DFT results

rev-vdW-DF2 gives the band of the O-H stretch of hydrogen-bonded OH bonded to Si (one mode per cell) at the reacting site before the step O-Hf(C5H5)2Cl* + H2O → O-Hf(C5H5)2(OH)* + HCl (earlier: HfCp2Cl2 binds at O-H and loses Cl as HCl) on α-cristobalite SiO2(101) with 4.9 single silanols per nm² (1.6 nm² cell) a mean length of the stretching bonds of 0.985 Å.